Relaxed structures from a DFT study of S on O's site near the interface of amorphous HfO2 on monolayer MoS2

They can include metastable forms and reference structures, such as a clean host or a free molecule. Learned potentials proposed many of the starting structures, and made any amorphous part.

A periodic cell (H8Hf46Mo16O95S33, charge +3, net moment 1 μB), relaxed in r2SCAN+rVV10:
198
Lattice="12.6898 0 0 0 10.9897 0 0 0 19.6023" pbc="T T T"
S 1.672 1.18 1.535
S 7.96 1.185 1.47
S 11.19 1.186 1.483
S 0.101 3.926 1.503
S 6.366 3.942 1.533
S 9.584 3.925 1.471
S 1.683 6.672 1.545
S 7.958 6.676 1.502
S 11.185 6.664 1.464
S 0.106 9.42 1.487
S 9.592 9.426 1.489
S 4.805 1.19 1.567
S 3.246 3.931 1.594
S 4.788 6.692 1.614
S 3.255 9.431 1.56
S 6.389 9.42 1.55
Mo 9.578 0.276 3.007
Mo 7.992 3.022 3.027
Mo 11.174 3.023 3.036
Mo 9.577 5.764 3.017
Mo 11.19 8.5 3.015
Mo 0.064 0.255 3.056
Mo 3.23 0.262 3.121
Mo 6.415 0.268 3.084
Mo 1.648 3.005 3.108
Mo 4.827 3.015 3.133
Mo 0.067 5.758 3.055
Mo 3.229 5.759 3.148
Mo 6.408 5.765 3.101
Mo 1.657 8.504 3.089
Mo 4.824 8.516 3.137
Mo 7.997 8.505 3.058
S 1.609 1.16 4.633
S 8.03 1.199 4.57
S 11.133 1.187 4.585
S 0.04 3.938 4.615
S 6.45 3.927 4.644
S 9.583 3.94 4.58
S 8.027 6.681 4.612
S 11.149 6.674 4.564
S 0.05 9.41 4.599
S 9.61 9.421 4.555
S 4.842 1.17 4.671
S 3.229 3.918 4.697
S 1.617 6.678 4.658
S 4.841 6.674 4.683
S 3.22 9.416 4.673
S 6.448 9.428 4.652
H 8.755 10.17 6.655
H 11.05 7.289 7.14
H 9.034 3.533 7.186
S 6.342 0.884 7.292
O 2.417 1.931 7.304
O 12.024 2.563 7.347
H 6.202 5.576 7.277
O 11.919 10.623 7.301
O 9.171 10.72 7.325
O 11.959 7.427 7.436
Hf 10.74 1.129 7.506
O 6.721 6.366 7.487
O 3.567 6.624 7.509
O 1.513 4.743 7.615
O 5.306 3.962 7.828
O 1.702 9.558 7.844
O 8.875 3.008 7.99
O 4.099 9.85 7.958
Hf 3.53 4.763 8.249
Hf 2.607 0.283 8.325
O 10.971 4.936 8.349
Hf 0.989 2.87 8.372
O 7.545 8.896 8.437
Hf 12.473 9.175 8.47
Hf 0.026 5.784 8.603
Hf 3.125 8.106 8.649
Hf 6.74 2.961 8.723
O 7.225 0.73 8.825
Hf 5.864 9.892 8.827
O 1.215 7.437 9.098
O 0.853 1.067 9.287
Hf 7.181 6.94 9.284
O 10.334 0.723 9.399
O 9.141 6.512 9.394
Hf 9.013 10.038 9.366
O 5.234 8.015 9.51
O 10.61 8.887 9.457
O 2.89 3.276 9.562
Hf 9.569 4.479 9.635
O 7.394 4.7 9.604
O 0.536 4.238 9.994
O 3.54 5.699 10.068
O 3.03 0.218 10.27
O 5.802 2.667 10.44
O 12.051 6.56 10.437
O 0.417 9.67 10.365
O 10.97 3.235 10.627
O 5.686 10.616 10.636
O 8.312 2.701 10.816
O 3.003 8.33 10.781
O 8.349 8.582 10.848
Hf 10.113 7.4 11.014
O 8.516 0.065 11.138
Hf 0.997 0.553 11.238
O 6.429 6.337 11.179
Hf 0.792 7.881 11.223
Hf 10.079 1.605 11.261
Hf 2.715 4.092 11.392
O 10.14 5.39 11.448
Hf 4.506 6.944 11.385
Hf 6.757 1.164 11.523
Hf 6.694 4.286 11.62
Hf 12.07 4.724 11.693
Hf 3.929 10.245 11.798
O 1.383 5.62 11.948
O 11.86 0.808 12.122
O 1.648 2.369 12.075
O 11.568 8.307 12.131
O 4.703 4.505 12.185
O 5.155 8.687 12.442
O 2.035 10.395 12.527
Hf 8.119 9.395 12.75
O 4.732 0.777 12.767
O 6.7 2.618 13.037
O 8.093 4.778 13.027
O 9.181 7.5 13.01
O 1.415 8.018 13.066
O 9.636 1.802 13.225
O 3.64 6.688 13.226
O 7.12 0.046 13.265
O 12.21 3.655 13.395
O 9.847 9.953 13.411
O 2.654 4.138 13.637
O 12.097 6.24 13.664
Hf 1.664 6.186 14.03
Hf 11.041 0.479 14.112
Hf 10.962 8.051 14.074
Hf 1.234 2.691 14.171
O 5.904 6.069 14.194
Hf 8.431 3.131 14.294
Hf 4.955 7.913 14.347
Hf 7.951 6.397 14.401
O 7.091 8.432 14.392
Hf 1.499 9.571 14.415
Hf 5.789 0.996 14.495
Hf 4.501 4.6 14.461
O 12.139 9.731 14.517
O 1.648 0.657 14.686
O 3.457 9.223 14.839
O 4.621 2.585 15.093
O 9.892 6.265 15.134
Hf 11.459 4.88 15.195
O 12.344 1.842 15.34
O 0.826 4.66 15.342
O 10.083 3.354 15.444
O 1.248 7.647 15.403
O 7.387 1.901 15.521
O 7.703 4.635 15.504
O 3.275 5.867 15.521
O 5.581 10.389 15.647
O 10.057 0.645 15.784
O 9.834 8.818 15.84
O 2.152 2.708 16.133
O 11.875 6.66 16.417
O 5.134 7.906 16.373
O 7.744 7.031 16.464
O 5.173 4.576 16.585
Hf 6.978 8.995 16.618
Hf 1.173 0.823 16.736
O 1.529 9.777 16.655
Hf 3.779 9.613 16.869
Hf 11.119 2.18 17.036
Hf 4.117 2.574 17.097
Hf 10.05 7.218 17.099
O 7.967 10.647 17.114
O 11.712 4.183 17.169
O 3.235 0.633 17.31
Hf 1.105 4.09 17.321
Hf 7.099 5.164 17.325
Hf 0.697 7.835 17.273
Hf 10.144 10.29 17.335
O 11.956 0.215 17.391
Hf 7.642 1.658 17.501
Hf 3.679 6.084 17.47
O 2.953 8.011 17.821
O 5.695 1.67 17.896
O 1.493 6.033 17.875
O 11.459 8.569 17.945
O 0.425 2.306 18.024
O 7.736 3.535 18.14
O 3.135 4.106 18.08
O 9.644 1.358 18.19
O 9.072 5.75 18.21
O 8.777 8.62 18.208
O 5.54 9.572 18.152
O 5.58 6.194 18.49
H 5.72 10.457 18.512
H 9.463 4.96 18.602
H 5.744 7.022 18.959
H 8.669 8.477 19.155

A periodic cell (H8Hf46Mo16O95S33, charge +4), relaxed in r2SCAN+rVV10:
198
Lattice="12.6898 0 0 0 10.9897 0 0 0 19.6023" pbc="T T T"
S 1.281 1.206 1.518
S 4.441 1.206 1.507
S 7.622 1.216 1.488
S 10.809 1.222 1.53
S 2.857 3.949 1.542
S 6.031 3.961 1.495
S 9.228 3.96 1.503
S 12.399 3.953 1.509
S 1.29 6.701 1.517
S 4.429 6.711 1.544
S 7.625 6.714 1.506
S 10.808 6.704 1.488
S 2.879 9.454 1.526
S 6.033 9.451 1.545
S 9.217 9.474 1.533
S 12.405 9.455 1.495
Mo 7.628 3.05 3.039
Mo 9.215 5.797 3.047
Mo 10.817 8.535 3.042
Mo 2.853 0.292 3.087
Mo 6.042 0.305 3.071
Mo 9.207 0.314 3.061
Mo 12.387 0.284 3.07
Mo 1.279 3.036 3.09
Mo 4.457 3.038 3.07
Mo 10.807 3.06 3.071
Mo 2.859 5.781 3.087
Mo 6.042 5.791 3.053
Mo 12.388 5.79 3.057
Mo 1.289 8.527 3.066
Mo 4.455 8.532 3.095
Mo 7.618 8.536 3.073
S 1.258 1.196 4.615
S 4.46 1.214 4.582
S 7.627 1.233 4.606
S 10.786 1.222 4.622
S 2.876 3.951 4.643
S 6.058 3.963 4.602
S 9.209 3.975 4.609
S 12.384 3.981 4.623
S 1.276 6.698 4.626
S 4.467 6.687 4.625
S 7.631 6.7 4.615
S 10.793 6.707 4.596
S 2.862 9.435 4.632
S 9.224 9.443 4.582
S 12.391 9.433 4.598
S 6.05 9.456 4.642
H 8.994 10.134 6.664
H 11.283 7.353 7.039
O 2.293 1.976 7.109
H 9.241 3.427 7.138
O 12.018 10.652 7.238
O 12.073 2.608 7.315
S 5.194 1.825 7.37
H 6.37 5.262 7.415
O 12.172 7.49 7.391
O 9.207 10.771 7.356
Hf 10.826 1.143 7.529
O 3.464 6.839 7.503
O 1.712 4.864 7.653
O 5.382 3.437 7.757
O 9.139 2.881 7.938
O 5.911 5.936 7.933
O 1.896 9.787 7.936
O 4.364 10.062 7.913
Hf 3.743 4.973 8.229
Hf 2.849 0.528 8.328
Hf 1.054 2.968 8.286
O 11.17 4.998 8.401
O 7.632 8.797 8.427
Hf 12.619 9.264 8.457
Hf 0.211 5.897 8.633
Hf 3.232 8.317 8.68
Hf 7.135 2.585 8.851
Hf 6.052 9.935 8.905
O 1.313 7.604 9.118
O 7.421 0.561 9.17
O 1.052 1.23 9.309
Hf 7.181 6.862 9.307
O 10.502 0.672 9.423
O 3.106 3.329 9.406
O 9.151 6.474 9.366
O 10.734 8.855 9.409
Hf 9.115 10.026 9.396
O 7.534 4.561 9.534
O 5.324 8.082 9.527
Hf 9.727 4.468 9.637
O 0.76 4.288 10.024
O 3.632 5.751 10.041
O 3.162 0.23 10.307
O 0.474 9.767 10.362
O 5.983 2.566 10.454
O 12.203 6.595 10.463
O 11.151 3.24 10.628
O 8.512 2.594 10.664
O 3.1 8.353 10.817
O 8.444 8.558 10.843
O 5.785 10.534 10.752
Hf 10.222 7.4 10.975
O 6.512 6.301 11.13
Hf 1.148 0.586 11.22
Hf 0.87 7.985 11.244
Hf 10.303 1.577 11.274
Hf 2.777 4.077 11.296
O 8.805 10.969 11.275
O 10.27 5.394 11.401
Hf 4.58 6.959 11.416
Hf 6.984 1.038 11.492
Hf 6.764 4.214 11.579
Hf 12.223 4.752 11.707
Hf 4.021 10.237 11.86
O 1.522 5.629 11.956
O 1.785 2.391 12.051
O 4.805 4.496 12.126
O 11.642 8.339 12.124
O 12.026 0.808 12.169
O 5.251 8.649 12.464
O 2.095 10.369 12.525
Hf 8.284 9.361 12.774
O 4.763 0.749 12.862
O 6.874 2.546 12.966
O 8.177 4.748 12.981
O 9.307 7.467 12.994
O 1.506 8.007 13.082
O 9.777 1.794 13.214
O 3.75 6.675 13.247
O 7.211 10.966 13.261
O 12.34 3.643 13.384
O 9.982 9.917 13.502
O 2.777 4.132 13.616
O 12.197 6.216 13.622
Hf 1.788 6.171 14.026
Hf 11.178 0.465 14.138
Hf 11.081 8.035 14.09
Hf 1.368 2.69 14.165
O 6.015 6.051 14.172
Hf 8.551 3.115 14.271
Hf 8.063 6.365 14.383
Hf 5.081 7.897 14.37
O 7.216 8.4 14.399
Hf 1.616 9.563 14.428
Hf 5.907 0.97 14.487
Hf 4.606 4.591 14.451
O 12.261 9.71 14.556
O 1.767 0.652 14.688
O 3.58 9.217 14.839
O 4.772 2.592 15.093
O 10 6.242 15.127
Hf 11.575 4.865 15.177
O 0.944 4.651 15.329
O 12.47 1.84 15.352
O 10.202 3.343 15.433
O 1.394 7.634 15.408
O 7.521 1.884 15.498
O 7.815 4.613 15.488
O 3.389 5.844 15.53
O 5.713 10.358 15.645
O 10.18 0.643 15.802
O 9.94 8.798 15.862
O 2.284 2.708 16.124
O 11.99 6.683 16.361
O 5.257 7.882 16.395
O 7.863 7.008 16.46
O 5.291 4.581 16.591
Hf 7.112 8.981 16.613
Hf 1.297 0.822 16.737
O 1.649 9.774 16.664
Hf 3.903 9.608 16.871
Hf 11.241 2.182 17.04
Hf 4.246 2.572 17.09
Hf 10.164 7.19 17.099
O 8.097 10.635 17.131
O 11.832 4.193 17.159
O 3.358 0.63 17.306
Hf 1.233 4.092 17.306
Hf 7.204 5.157 17.314
Hf 0.82 7.829 17.265
Hf 10.269 10.275 17.338
O 12.077 0.215 17.412
Hf 7.768 1.654 17.477
Hf 3.806 6.082 17.476
O 3.076 8.01 17.831
O 5.821 1.647 17.88
O 1.609 6.028 17.879
O 0.549 2.317 18.024
O 11.581 8.542 17.955
O 7.831 3.528 18.143
O 3.261 4.1 18.084
O 5.673 9.582 18.145
O 9.757 1.369 18.2
O 9.172 5.744 18.234
O 8.905 8.596 18.208
O 5.697 6.187 18.524
H 5.853 10.485 18.457
H 9.555 4.935 18.596
H 5.872 7.043 18.934
H 8.781 8.443 19.15

A periodic cell (H8Hf46Mo16O95S33, charge +4), relaxed in r2SCAN+rVV10:
198
Lattice="12.6898 0 0 0 10.9897 0 0 0 19.6023" pbc="T T T"
S 1.62 1.122 1.538
S 7.923 1.125 1.471
S 11.142 1.129 1.497
S 0.053 3.871 1.51
S 6.325 3.883 1.529
S 9.538 3.868 1.481
S 7.918 6.618 1.509
S 11.139 6.612 1.478
S 0.056 9.362 1.5
S 9.549 9.367 1.51
S 4.757 1.129 1.559
S 3.196 3.873 1.59
S 1.634 6.616 1.55
S 4.743 6.625 1.61
S 3.206 9.369 1.561
S 6.346 9.354 1.55
Mo 9.53 0.218 3.022
Mo 7.942 2.961 3.031
Mo 11.129 2.969 3.042
Mo 9.532 5.707 3.024
Mo 11.144 8.443 3.031
Mo 0.017 0.199 3.065
Mo 3.183 0.204 3.117
Mo 6.368 0.207 3.074
Mo 1.602 2.947 3.108
Mo 4.779 2.955 3.122
Mo 0.021 5.702 3.062
Mo 3.183 5.7 3.146
Mo 6.361 5.705 3.098
Mo 1.609 8.446 3.094
Mo 7.948 8.444 3.066
Mo 4.778 8.452 3.132
S 1.571 1.106 4.633
S 7.966 1.137 4.565
S 11.092 1.136 4.592
S 6.397 3.867 4.636
S 9.537 3.882 4.583
S 12.688 3.882 4.617
S 7.977 6.619 4.614
S 11.106 6.614 4.574
S 0.008 9.356 4.608
S 6.396 9.372 4.648
S 9.559 9.361 4.566
S 4.796 1.112 4.657
S 3.187 3.857 4.688
S 1.576 6.62 4.659
S 4.795 6.613 4.676
S 3.18 9.359 4.668
H 8.848 10.145 6.657
H 9.066 3.543 7.2
H 11.021 7.283 7.207
S 6.368 0.902 7.266
O 2.42 1.933 7.285
O 12.046 2.57 7.321
H 6.213 5.598 7.285
O 11.936 10.623 7.293
O 9.189 10.744 7.328
O 11.949 7.43 7.434
Hf 10.769 1.134 7.531
O 6.739 6.389 7.48
O 3.576 6.646 7.488
O 1.527 4.759 7.604
O 5.319 3.983 7.814
O 1.715 9.563 7.83
O 4.113 9.876 7.949
O 8.892 3.014 7.997
Hf 3.542 4.787 8.246
Hf 2.604 0.292 8.321
O 10.985 4.939 8.348
Hf 1.004 2.886 8.363
O 7.567 8.914 8.432
Hf 12.487 9.175 8.47
Hf 0.038 5.794 8.604
Hf 3.136 8.121 8.644
Hf 6.753 2.992 8.721
O 7.22 0.76 8.78
Hf 5.876 9.892 8.822
O 1.226 7.451 9.089
O 0.856 1.085 9.282
Hf 7.204 6.957 9.284
O 10.358 0.725 9.417
O 9.161 6.525 9.395
Hf 9.034 10.044 9.375
O 2.904 3.292 9.546
O 5.25 8.033 9.5
O 10.625 8.893 9.456
Hf 9.585 4.49 9.643
O 7.408 4.72 9.598
O 0.552 4.25 9.989
O 3.552 5.724 10.055
O 3.038 0.235 10.263
O 5.818 2.686 10.433
O 12.066 6.573 10.436
O 0.434 9.684 10.359
O 10.987 3.245 10.628
O 5.702 10.642 10.618
O 8.326 2.723 10.819
O 3.018 8.345 10.775
O 8.367 8.596 10.848
Hf 10.13 7.41 11.022
O 8.517 0.085 11.131
Hf 1.005 0.57 11.237
O 6.445 6.357 11.173
Hf 0.806 7.895 11.223
Hf 10.088 1.622 11.272
Hf 2.725 4.105 11.386
Hf 4.518 6.957 11.388
Hf 6.761 1.184 11.536
O 10.156 5.4 11.453
Hf 6.708 4.308 11.622
Hf 12.087 4.736 11.695
Hf 3.942 10.264 11.789
O 1.401 5.636 11.942
O 11.873 0.825 12.129
O 1.661 2.388 12.069
O 11.584 8.325 12.131
O 4.714 4.536 12.173
O 5.168 8.705 12.434
O 2.053 10.417 12.524
O 4.759 0.795 12.756
Hf 8.135 9.415 12.752
O 6.707 2.645 13.041
O 8.105 4.8 13.03
O 9.198 7.519 13.013
O 1.43 8.038 13.064
O 9.648 1.82 13.232
O 3.655 6.71 13.23
O 7.139 0.069 13.272
O 12.224 3.669 13.396
O 9.864 9.973 13.412
O 2.673 4.153 13.632
O 12.113 6.255 13.657
Hf 1.681 6.204 14.028
Hf 11.058 0.497 14.118
Hf 10.982 8.069 14.077
Hf 1.252 2.71 14.172
O 5.918 6.09 14.194
Hf 8.444 3.154 14.298
Hf 4.972 7.937 14.344
Hf 7.964 6.417 14.403
O 7.106 8.455 14.391
Hf 1.518 9.592 14.413
Hf 5.801 1.019 14.498
Hf 4.516 4.62 14.462
O 12.156 9.749 14.523
O 1.663 0.678 14.687
O 3.478 9.251 14.837
O 4.636 2.607 15.1
O 9.905 6.282 15.135
Hf 11.474 4.9 15.191
O 12.361 1.862 15.348
O 0.841 4.678 15.338
O 10.097 3.375 15.448
O 1.277 7.667 15.4
O 7.398 1.924 15.524
O 7.717 4.656 15.511
O 3.286 5.876 15.523
O 5.599 10.415 15.655
O 10.072 0.668 15.792
O 9.845 8.842 15.845
O 2.169 2.729 16.136
O 11.89 6.696 16.397
O 5.151 7.929 16.372
O 7.757 7.054 16.466
O 5.188 4.6 16.597
Hf 6.997 9.021 16.613
Hf 1.188 0.844 16.738
O 1.546 9.798 16.655
Hf 3.794 9.635 16.869
Hf 11.135 2.205 17.039
Hf 4.131 2.595 17.103
Hf 10.063 7.236 17.096
O 7.982 10.673 17.129
O 11.727 4.212 17.17
O 3.249 0.654 17.318
Hf 1.121 4.114 17.318
Hf 7.107 5.192 17.328
Hf 0.713 7.858 17.266
Hf 10.159 10.312 17.337
O 11.971 0.238 17.402
Hf 7.657 1.686 17.502
Hf 3.694 6.105 17.469
O 2.972 8.034 17.828
O 5.711 1.691 17.91
O 1.505 6.056 17.876
O 0.44 2.332 18.03
O 11.474 8.584 17.954
O 3.15 4.128 18.092
O 9.657 1.39 18.2
O 7.739 3.563 18.158
O 9.086 5.777 18.223
O 8.791 8.64 18.209
O 5.559 9.595 18.158
O 5.594 6.243 18.502
H 5.74 10.488 18.496
H 9.479 4.969 18.577
H 5.754 7.115 18.886
H 8.677 8.476 19.15

A periodic cell (H8Hf46Mo16O95S33, charge +2, net moment 2 μB), relaxed in r2SCAN+rVV10:
198
Lattice="12.6898 0 0 0 10.9897 0 0 0 19.6023" pbc="T T T"
S 1.488 1.31 1.517
S 4.631 1.317 1.521
S 7.806 1.312 1.456
S 11.021 1.317 1.493
S 9.422 4.044 1.48
S 6.21 4.062 1.502
S 12.61 4.05 1.501
S 1.499 6.798 1.52
S 7.803 6.799 1.481
S 11.013 6.79 1.462
S 6.225 9.549 1.519
S 3.078 9.556 1.521
S 9.427 9.565 1.481
S 12.617 9.553 1.476
S 3.063 4.059 1.56
S 4.619 6.814 1.564
Mo 9.408 0.404 3.012
Mo 7.82 3.144 3.022
Mo 11.006 3.148 3.049
Mo 9.408 5.889 3.014
Mo 12.587 5.886 3.049
Mo 7.825 8.632 3.034
Mo 11.019 8.628 3.01
Mo 3.055 0.39 3.083
Mo 6.241 0.397 3.051
Mo 12.585 0.383 3.055
Mo 1.478 3.133 3.093
Mo 4.654 3.143 3.09
Mo 3.06 5.887 3.111
Mo 6.237 5.891 3.065
Mo 1.485 8.63 3.063
Mo 4.654 8.641 3.092
S 9.43 9.542 4.546
S 1.452 1.289 4.623
S 4.661 1.3 4.617
S 7.839 1.316 4.562
S 10.969 1.307 4.596
S 6.264 4.059 4.614
S 9.406 4.067 4.584
S 12.57 4.07 4.618
S 1.461 6.806 4.638
S 4.67 6.804 4.645
S 7.843 6.809 4.59
S 10.979 6.802 4.563
S 3.058 9.544 4.638
S 12.58 9.53 4.587
S 6.267 9.557 4.617
S 3.069 4.049 4.664
H 8.794 10.21 6.696
S 6.011 0.987 7.06
H 11.085 7.29 7.13
H 9.114 3.488 7.197
O 2.461 1.948 7.294
O 12.06 2.566 7.324
H 6.265 5.501 7.335
O 11.878 10.626 7.275
O 11.999 7.438 7.407
O 9.131 10.811 7.367
Hf 10.735 1.171 7.549
O 6.749 6.328 7.489
O 1.577 4.746 7.62
O 3.632 6.598 7.594
O 1.738 9.608 7.835
O 5.362 3.909 7.884
O 8.979 2.912 7.97
O 4.156 9.887 8.001
Hf 2.664 0.318 8.343
Hf 3.595 4.72 8.308
O 10.995 4.961 8.337
Hf 1.015 2.881 8.364
Hf 12.489 9.197 8.434
O 7.573 8.913 8.472
Hf 0.073 5.791 8.594
Hf 3.178 8.151 8.632
Hf 6.813 2.809 8.7
Hf 5.962 10.04 8.822
O 1.258 7.458 9.072
O 7.365 0.665 9.225
O 0.884 1.072 9.275
Hf 7.204 6.94 9.274
O 10.418 0.721 9.442
O 9.158 6.494 9.417
O 10.643 8.875 9.443
Hf 9.039 10.075 9.415
O 5.288 8.037 9.518
O 2.907 3.233 9.598
Hf 9.622 4.458 9.649
O 7.473 4.603 9.573
O 0.524 4.242 9.93
O 3.662 5.588 10.159
O 3.044 0.222 10.307
O 0.424 9.682 10.335
O 5.893 2.604 10.44
O 12.13 6.563 10.448
O 11.056 3.221 10.633
O 3.026 8.315 10.741
O 5.66 10.588 10.697
O 8.443 2.676 10.857
O 8.39 8.564 10.871
Hf 10.169 7.387 10.999
O 6.456 6.253 11.15
Hf 1.052 0.541 11.225
Hf 0.836 7.922 11.199
Hf 10.205 1.593 11.312
Hf 4.579 7.002 11.322
O 8.752 10.982 11.291
Hf 6.947 1.074 11.398
O 10.214 5.376 11.434
Hf 2.875 4.024 11.462
Hf 6.776 4.193 11.599
Hf 12.152 4.702 11.688
Hf 3.949 10.232 11.845
O 1.461 5.487 11.96
O 1.708 2.328 12.093
O 11.617 8.296 12.149
O 11.943 0.768 12.181
O 4.824 4.27 12.289
O 5.162 8.656 12.479
O 1.998 10.294 12.497
Hf 8.201 9.337 12.776
O 4.544 0.715 12.943
O 6.824 2.472 12.999
O 8.15 4.706 13.032
O 9.244 7.436 13.013
O 1.487 7.928 13.047
O 3.717 6.578 13.144
O 7.054 10.908 13.162
O 9.732 1.745 13.278
O 12.26 3.603 13.397
O 9.905 9.88 13.51
O 12.154 6.179 13.648
O 2.724 4.065 13.685
Hf 1.741 6.114 14.008
Hf 11.114 0.405 14.149
Hf 11.021 7.981 14.09
Hf 1.282 2.628 14.168
O 5.973 5.996 14.197
Hf 8.486 3.057 14.3
Hf 4.982 7.802 14.342
Hf 5.84 0.929 14.443
Hf 8.008 6.328 14.399
O 7.135 8.36 14.392
Hf 1.551 9.496 14.404
Hf 4.586 4.516 14.46
O 12.2 9.646 14.563
O 1.679 0.583 14.682
O 3.509 9.151 14.837
O 4.723 2.536 15.126
O 9.947 6.197 15.139
Hf 11.521 4.816 15.185
O 0.891 4.606 15.342
O 12.4 1.789 15.363
O 1.315 7.579 15.388
O 7.455 1.824 15.524
O 10.138 3.301 15.468
O 7.755 4.567 15.511
O 3.384 5.875 15.483
O 5.653 10.348 15.656
O 10.12 0.585 15.819
O 9.873 8.753 15.874
O 2.212 2.636 16.13
O 11.933 6.618 16.387
O 5.198 7.849 16.367
O 7.801 6.967 16.467
O 5.233 4.536 16.603
Hf 7.038 8.938 16.591
Hf 1.226 0.759 16.735
O 1.588 9.715 16.654
Hf 3.846 9.558 16.855
Hf 11.173 2.13 17.053
Hf 4.182 2.502 17.102
Hf 10.11 7.15 17.107
O 11.776 4.138 17.172
O 8.028 10.579 17.153
O 3.291 0.571 17.313
Hf 1.17 4.029 17.313
Hf 7.15 5.11 17.328
Hf 0.764 7.777 17.255
O 12.015 0.159 17.419
Hf 10.202 10.226 17.362
Hf 7.696 1.596 17.501
Hf 3.749 6.035 17.453
O 3.02 7.958 17.814
O 5.754 1.611 17.924
O 1.563 5.974 17.857
O 0.485 2.254 18.031
O 11.533 8.499 17.952
O 7.784 3.478 18.145
O 3.198 4.048 18.063
O 5.603 9.5 18.143
O 9.694 1.312 18.209
O 9.119 5.699 18.233
O 8.856 8.545 18.23
O 5.632 6.157 18.505
H 5.793 10.382 18.5
H 9.502 4.898 18.611
H 5.796 7.008 18.93
H 8.72 8.355 19.163
